Mg3Zn5O8 (Cm), Al substituting for Zn (site 2 of 4), 1 in 10; PET-OMat-S+D3(BJ) (machine-learned potential); substitution energy: -2.50 eV
GaAl₂N₃ (P6₃mc), Sn-on-Ga substitution (SnGa), 1 in every 8 substituted; DFT (PBE); substitution energy: 3.49 eV
CsCl-type LaZn, Al-on-Zn substitution (AlZn), 1 in every 16 substituted; DFT (r2SCAN); substitution energy: -0.09 eV
SrPbNb₂O₆ (Fm-3m), Tl-on-Pb substitution (TlPb), 1 in every 4 substituted; rSCAN (remark: doubtful: it includes the strain energy of another functional's geometry); substitution energy: -1.20 eV
TiSiC₂ (P3m1), In-on-Si substitution (InSi) (site 2 of 3), 1 in every 9 substituted; LAK (remark: doubtful: it includes the strain energy of another functional's geometry); substitution energy: 3.24 eV
HfSiTe (P4/nmm), I-on-Te substitution (ITe), 1 in every 8 substituted; PET-OMAD-S (machine-learned potential) (remark: doubtful: it includes the strain energy of another functional's geometry); substitution energy: 0.01 eV
Sn₂GeSSe₅, Bi-on-Sn substitution (BiSn) (next to 2 S and 4 Se) in a sheet, 1 in every 6 substituted; PET-OMat-S+D3(BJ) (machine-learned potential); substitution energy: 0.95 eV
Si₄C₃Ge (P-43m), B-on-Si substitution (BSi), 1 in every 32 substituted; DFT (LDA) (remark: doubtful: it includes the strain energy of another functional's geometry); substitution energy: 1.51 eV